Q: What does HSE06 (partly with r2SCAN force constants) + T-matrix and Boltzmann transport give for the point defect C_N in β-silicon nitride (threefold-axis N site (2c), charge state 0, 1 unpaired spin, isotropic average) (remark: the same calculation in r2SCAN missed its lab check; leaves out scattering by the defect's spin or reorientation; this method makes the pure crystal's conductivity far too high)?
A: The lattice heat conductivity for 1 × 10¹⁷ defects per cubic centimetre at room temperature is 204 W/(m K), the lattice thermal conductivity at room temperature for a defect concentration of 1 × 10¹⁸ cm⁻³ is 204 W/(m K), the phonon thermal conductivity at room temperature and a defect density of 1 × 10¹⁹ cm⁻³ is 201 W/(m K), the lattice thermal conductivity (LTC) with 1 × 10^20 defects/cm^3 at room temperature is 178 W/(m K) and the lattice thermal conductivity (LTC) with 1 × 10^21 defects/cm^3 at room temperature is 107 W/(m K).

Task: estimate the PBEsol (partly with r2SCAN force constants) + T-matrix and Boltzmann transport result for the point defect Gd_Si in 3C-silicon carbide (charge state -1, free-carrier scattering neglected) (remark: the same calculation in r2SCAN missed its lab check on dopants that give free carriers; the defect's scattering is probably a little low; from a small supercell, whose images affect the defect strongly).
Answer: lattice heat conductivity for 1 × 10¹⁷ defects per cubic centimetre at room temperature 478 W/(m K), lattice thermal conductivity at room temperature for a defect concentration of 1 × 10¹⁸ cm⁻³ 452 W/(m K), phonon thermal conductivity at room temperature and a defect density of 1 × 10¹⁹ cm⁻³ 348 W/(m K) and lattice thermal conductivity (LTC) with 1 × 10^20 defects/cm^3 at room temperature 158 W/(m K)

Task: estimate the HSE06 (partly with r2SCAN force constants) + T-matrix and Boltzmann transport result for C on Ga's site in alpha-Ga2O3 (space group R-3c) (charge +1, C relaxed off the site, no free-carrier scattering, 1e20 defects/cm³, averaged over directions) (remark: the same calculation in r2SCAN missed its lab check on dopants that give free carriers; the defect's scattering is probably a little low).
Answer: lattice thermal conductivity at room temperature with defect scattering from force-constant changes only 11.7 W/(m K)

Q: What does r2SCAN + T-matrix and Boltzmann transport give for the point defect Ge_Al in corundum (aluminum oxide) (direction-averaged, q = -1, n_def = 1e20 cm⁻³, carrier-phonon scattering not included) (remark: this method missed its lab check on dopants that give free carriers)?
A: The lattice thermal conductivity κ_L at room temperature in the mass-only approximation for defect scattering is 34.1 W/(m K).

Task: estimate the r2SCAN + T-matrix and Boltzmann transport result for N on P's site in zinc-blende GaP (space group F-43m) (neutral) (remark: this method missed its lab check).
Answer: lattice heat conductivity for 1 × 10¹⁷ defects per cubic centimetre at room temperature 104 W/(m K), lattice thermal conductivity at room temperature for a defect concentration of 1 × 10¹⁸ cm⁻³ 103 W/(m K), phonon thermal conductivity at room temperature and a defect density of 1 × 10¹⁹ cm⁻³ 100 W/(m K), lattice thermal conductivity (LTC) with 1 × 10^20 defects/cm^3 at room temperature 79.7 W/(m K) and lattice thermal conductivity (LTC) with 1 × 10^21 defects/cm^3 at room temperature 40.7 W/(m K)

Q: What does PBEsol (partly with r2SCAN force constants) + T-matrix and Boltzmann transport give for the point defect Mn_In in indium(III) phosphide (q = -1, S = 5/2, without phonon–carrier scattering, n_def = 1×10²⁰ cm⁻³) (remark: the same calculation in r2SCAN missed its lab check on dopants that give free carriers; leaves out scattering by the defect's spin or reorientation; the change in the bonds probably reaches beyond the atoms calculated)?
A: The lattice thermal conductivity κ_L at room temperature in the mass-only approximation for defect scattering is 34.5 W/(m K).

Q: What does r2SCAN + T-matrix and Boltzmann transport give for the point defect Pt_Ge in germanium (1 × 10²⁰ neutral defects per cubic centimeter) (remark: this method missed its lab check; rough, as its electronic state depends on the k-points)?
A: The lattice thermal conductivity κ_L at room temperature in the mass-only approximation for defect scattering is 39.8 W/(m K) and the lattice thermal conductivity at room temperature with defect scattering from force-constant changes only is 20.8 W/(m K).

Task: estimate the HSE06 (partly with r2SCAN force constants) + T-matrix and Boltzmann transport result for V on Ga's site in zinc-blende GaAs (space group F-43m) (neutral, 2 unpaired electrons, 1e20 defects/cm³) (remark: the same calculation in r2SCAN missed its lab check; leaves out scattering by the defect's spin or reorientation; from a small supercell, whose images affect the defect strongly).
Answer: lattice thermal conductivity κ_L at room temperature in the mass-only approximation for defect scattering 44.5 W/(m K) and lattice thermal conductivity at room temperature with defect scattering from force-constant changes only 36.2 W/(m K)

Task: estimate the PBEsol (partly with r2SCAN force constants) + T-matrix and Boltzmann transport result for the point defect F_Si in silicon (+1 charge state, F displaced from the lattice site on relaxation, without phonon–carrier scattering) (remark: the same calculation in r2SCAN missed its lab check on dopants that give free carriers; from a small supercell, whose images affect the defect strongly; rough, as an atom is too loosely held to be harmonic).
Answer: lattice heat conductivity for 1 × 10¹⁷ defects per cubic centimetre at room temperature 129 W/(m K), lattice thermal conductivity at room temperature for a defect concentration of 1 × 10¹⁸ cm⁻³ 117 W/(m K), phonon thermal conductivity at room temperature and a defect density of 1 × 10¹⁹ cm⁻³ 81.7 W/(m K) and lattice thermal conductivity (LTC) with 1 × 10^20 defects/cm^3 at room temperature 36.6 W/(m K)

Task: estimate the PBEsol (partly with r2SCAN force constants) + T-matrix and Boltzmann transport result for the O vacancy in wurtzite beryllia (1 × 10²⁰ neutral defects per cubic centimeter) (remark: the same calculation in r2SCAN missed its lab check; a lower structure may have been missed; this charge state may not be the stable one).
Answer: lattice thermal conductivity perpendicular to the c axis at room temperature 242 W/(m K) and κ_L ∥ c at room temperature 247 W/(m K)

Q: What does PBEsol (partly with r2SCAN force constants) + T-matrix and Boltzmann transport give for the point defect Ag_In in bixbyite indium(III) oxide (space group Ia-3, no. 206) (C2 site of the In sublattice, no net charge, 1x10^20 defects per cm^3) (remark: the same calculation in r2SCAN missed its lab check; the change in the bonds probably reaches beyond the atoms calculated)?
A: The lattice thermal conductivity κ_L at room temperature in the mass-only approximation for defect scattering is 12.8 W/(m K) and the lattice thermal conductivity at room temperature with defect scattering from force-constant changes only is 12.1 W/(m K).

Task: estimate the r2SCAN + T-matrix and Boltzmann transport result for the point defect B_i in carbon (space group Fd-3m, no. 227) (charge state -1, free-carrier scattering neglected, defect concentration 1 × 10²⁰ cm⁻³) (remark: this method missed its lab check on dopants that give free carriers).
Answer: lattice thermal conductivity κ_L at room temperature for a boundary mean free path of 20 nm 62.3 W/(m K), lattice thermal conductivity κ_L at room temperature for a boundary mean free path of 100 nm 169 W/(m K) and lattice thermal conductivity κ_L at room temperature for a boundary mean free path of 1000 nm 369 W/(m K)

Q: What does r2SCAN + T-matrix and Boltzmann transport give for the point defect B_Mg in magnesia (+1 charge state, B displaced from the lattice site on relaxation, without phonon–carrier scattering) (remark: this method missed its lab check on dopants that give free carriers; the defect's scattering is probably a little low)?
A: The lattice heat conductivity for 1 × 10¹⁷ defects per cubic centimetre at room temperature is 53.8 W/(m K), the lattice thermal conductivity at room temperature for a defect concentration of 1 × 10¹⁸ cm⁻³ is 53.6 W/(m K), the phonon thermal conductivity at room temperature and a defect density of 1 × 10¹⁹ cm⁻³ is 51.7 W/(m K), the lattice thermal conductivity (LTC) with 1 × 10^20 defects/cm^3 at room temperature is 40.4 W/(m K) and the lattice thermal conductivity (LTC) with 1 × 10^21 defects/cm^3 at room temperature is 21.1 W/(m K).

Q: What does PBEsol (partly with r2SCAN force constants) + T-matrix and Boltzmann transport give for the point defect Ni_i in aluminum nitride (isotropic average, with 1e20 neutral defects per cm³) (remark: the same calculation in r2SCAN missed its lab check)?
A: The lattice thermal conductivity κ_L at room temperature for a boundary mean free path of 20 nm is 27.4 W/(m K), the lattice thermal conductivity κ_L at room temperature for a boundary mean free path of 100 nm is 55.4 W/(m K) and the lattice thermal conductivity κ_L at room temperature for a boundary mean free path of 1000 nm is 89.8 W/(m K).

Task: estimate the PBEsol (partly with r2SCAN force constants) + T-matrix and Boltzmann transport result for the point defect Nb_Ga in gallium(III) nitride (charge state +2, free-carrier scattering neglected, defect concentration 1 × 10²⁰ cm⁻³) (remark: the same calculation in r2SCAN missed its lab check on dopants that give free carriers; the defect's scattering is probably a little low; from a small supercell, whose images affect the defect strongly).
Answer: lattice thermal conductivity perpendicular to the c axis at room temperature 149 W/(m K) and κ_L ∥ c at room temperature 132 W/(m K)

Q: What does r2SCAN + T-matrix and Boltzmann transport give for the point defect O_As in aluminum arsenide (1×10²⁰ cm⁻³ defects in the -1 charge state, O displaced from the lattice site on relaxation, without phonon–carrier scattering) (remark: this method missed its lab check on dopants that give free carriers; the defect's scattering is probably a little low)?
A: The lattice thermal conductivity κ_L at room temperature for a boundary mean free path of 20 nm is 6.31 W/(m K), the lattice thermal conductivity κ_L at room temperature for a boundary mean free path of 100 nm is 12.2 W/(m K) and the lattice thermal conductivity κ_L at room temperature for a boundary mean free path of 1000 nm is 20.6 W/(m K).

Q: What does r2SCAN + T-matrix and Boltzmann transport give for C on Ga's site in zinc-blende GaSb (space group F-43m) (charge +1, no free-carrier scattering, 1e20 defects/cm³) (remark: this method missed its lab check on dopants that give free carriers; the defect's scattering is probably a little low)?
A: The lattice thermal conductivity κ_L at room temperature for a boundary mean free path of 20 nm is 3.63 W/(m K), the lattice thermal conductivity κ_L at room temperature for a boundary mean free path of 100 nm is 7.74 W/(m K) and the lattice thermal conductivity κ_L at room temperature for a boundary mean free path of 1000 nm is 16.1 W/(m K).

Task: estimate the r2SCAN + T-matrix and Boltzmann transport result for the point defect Na_Sn in rutile stannic oxide (space group P4_2/mnm, no. 136) (direction-averaged, q = -3, n_def = 1e20 cm⁻³, carrier-phonon scattering not included) (remark: this method missed its lab check on dopants that give free carriers; the change in the bonds probably reaches beyond the atoms calculated).
Answer: lattice thermal conductivity κ_L at room temperature in the mass-only approximation for defect scattering 40.4 W/(m K)

Q: What does PBEsol (partly with r2SCAN force constants) + T-matrix and Boltzmann transport give for the point defect In_Hf in monoclinic hafnia (charge state -1, free-carrier scattering neglected, directionally averaged) (remark: the same calculation in r2SCAN missed its lab check on dopants that give free carriers; the defect's scattering is probably a little low; the host's anharmonic force constants fit less well than usual)?
A: The lattice heat conductivity for 1 × 10¹⁷ defects per cubic centimetre at room temperature is 13.1 W/(m K), the lattice thermal conductivity at room temperature for a defect concentration of 1 × 10¹⁸ cm⁻³ is 13.1 W/(m K), the phonon thermal conductivity at room temperature and a defect density of 1 × 10¹⁹ cm⁻³ is 13.1 W/(m K), the lattice thermal conductivity (LTC) with 1 × 10^20 defects/cm^3 at room temperature is 12.4 W/(m K) and the lattice thermal conductivity (LTC) with 1 × 10^21 defects/cm^3 at room temperature is 9.12 W/(m K).

Q: What does PBEsol (partly with r2SCAN force constants) + T-matrix and Boltzmann transport give for the O vacancy in zinc(II) oxide (direction-averaged, q = +2, n_def = 1e20 cm⁻³, carrier-phonon scattering not included) (remark: the same calculation in r2SCAN missed its lab check on dopants that give free carriers; the defect's scattering is probably a little low; a lower structure may have been missed; this charge state may not be the stable one)?
A: The lattice thermal conductivity κ_L at room temperature for a boundary mean free path of 20 nm is 7.92 W/(m K), the lattice thermal conductivity κ_L at room temperature for a boundary mean free path of 100 nm is 13.2 W/(m K) and the lattice thermal conductivity κ_L at room temperature for a boundary mean free path of 1000 nm is 19.5 W/(m K).

Q: What does r2SCAN + T-matrix and Boltzmann transport give for the point defect H_P in zinc-blende boron phosphide (neutral, H relaxed off-center) (remark: this method missed its lab check)?
A: The lattice heat conductivity for 1 × 10¹⁷ defects per cubic centimetre at room temperature is 470 W/(m K), the lattice thermal conductivity at room temperature for a defect concentration of 1 × 10¹⁸ cm⁻³ is 451 W/(m K), the phonon thermal conductivity at room temperature and a defect density of 1 × 10¹⁹ cm⁻³ is 344 W/(m K), the lattice thermal conductivity (LTC) with 1 × 10^20 defects/cm^3 at room temperature is 153 W/(m K) and the lattice thermal conductivity (LTC) with 1 × 10^21 defects/cm^3 at room temperature is 49.7 W/(m K).

Q: What does PBEsol (partly with r2SCAN force constants) + T-matrix and Boltzmann transport give for the point defect Sn_In in indium(III) nitride (charge state +1, free-carrier scattering neglected, defect concentration 1 × 10²⁰ cm⁻³) (remark: the same calculation in r2SCAN missed its lab check on dopants that give free carriers; the defect's scattering is probably a little low; the host's gap nearly or wholly closes in this functional)?
A: The lattice thermal conductivity perpendicular to the c axis at room temperature is 91.8 W/(m K) and the κ_L ∥ c at room temperature is 98.6 W/(m K).

Q: What does PBEsol (partly with r2SCAN force constants) + T-matrix and Boltzmann transport give for the point defect As_Zn in indium gallium zinc oxide (space group R3m, no. 160) (orientationally averaged, ordered configuration, 1×10²⁰ cm⁻³ defects in the +1 charge state, without scattering by free carriers) (remark: the same calculation in r2SCAN missed its lab check on dopants that give free carriers; the defect's scattering is probably a little low; the real, disordered material conducts heat much less well; rough, as it relaxed to another structure than r2SCAN's; that move may be an artifact of one k-point)?
A: The lattice thermal conductivity at room temperature with defect scattering from force-constant changes only is 14.2 W/(m K).

Q: What does r2SCAN + T-matrix and Boltzmann transport give for Si on P's site in zinc-blende AlP (space group F-43m) (charge -1, no free-carrier scattering) (remark: this method missed its lab check on dopants that give free carriers; the defect's scattering is probably a little low; the change in the bonds probably reaches beyond the atoms calculated)?
A: The lattice heat conductivity for 1 × 10¹⁷ defects per cubic centimetre at room temperature is 106 W/(m K), the lattice thermal conductivity at room temperature for a defect concentration of 1 × 10¹⁸ cm⁻³ is 106 W/(m K), the phonon thermal conductivity at room temperature and a defect density of 1 × 10¹⁹ cm⁻³ is 104 W/(m K), the lattice thermal conductivity (LTC) with 1 × 10^20 defects/cm^3 at room temperature is 90.5 W/(m K) and the lattice thermal conductivity (LTC) with 1 × 10^21 defects/cm^3 at room temperature is 56.3 W/(m K).